Calculated properties

crystal & case & functional & initial-state Pt-C bond length for the ligand that is lost [Å] & total WMBO to the leaving ligand & inverse compliance constant of the breaking bond [N/m] & q_Bader(LG), reactant (LG = leaving group) [e] & electronic dissociation energy to unrelaxed fragments [kJ mol⁻¹] \\
\hline
the gas-phase reaction Pt(CO)3(py) → Pt(CO)2(py) + CO & py: pyridine & PBE0-D3(BJ) & 1.915 & 0.81 & 247 & -0.14 & 187 \\
gas-phase reaction Pt(CO)3(CNMe) → Pt(CO)2(CNMe) + CO & CNMe: methyl isocyanide & PBE0-D3(BJ) & 1.935 & 0.73 & 229 & -0.13 & 169 \\